First-principles data

| crystal | symmetry | case | theory | remark | result |
|---|---|---|---|---|---|
| Y2Pd6B | Fm-3m | - | BEEF-vdW | - | density of states within about 0.4 eV of the Fermi level 0.414 states/eV per atom |
| RhWTi2 | P4/mmm, No. 123 | (110)-oriented surface, 8.7 Å thin film | HSE06 hybrid DFT | - | work function 4.45 eV |
| CoNbGe | Pnma, No. 62 | - | SevenNet-l3i5 (machine-learned potential) | - | energy of formation -0.50 eV/atom |
| ordered InGa0.5Al0.5O3 | R-3, No. 148 | - | SevenNet-0 (machine-learned potential) | - | shear modulus (Hill average) 73.18 GPa; Young's modulus (Hill average) 186.5 GPa; elastic constant C11 303.4 GPa; elastic constant C12 135.7 GPa; elastic constant C13 63.02 GPa; elastic constant C33 179.8 GPa |
| Zr4TiZn | P4/mmm | - | MACE-MPA-0 (machine-learned potential) | doubtful: it relaxed to a cell whose proportions differ from the given one's by over 8% | bulk modulus 95 GPa |
| Al3Pd2IrY3 | P-62m, No. 189 | (10-10)-oriented surface, 18.1 Å thin film | r2SCAN meta-GGA | - | work function 2.97 eV |
| MnSc2TeO8 | Cmmm, No. 65 | vanadium on the Te site, substitution level 1/4 | DFT (PBEsol) | - | largest spin moment on one atom 2.422 μB |
| GaInTe3 | P2_1/c, No. 14 | Zn on the Ga site, substitution level 1/8 | r2SCAN meta-GGA | - | lattice constant a 7.481 Å; lattice constant b 8.234 Å; lattice constant c 13.45 Å; mean distance from the doped site to its 4 nearest neighbours 2.668 Å; change in volume per atom -0.083 % |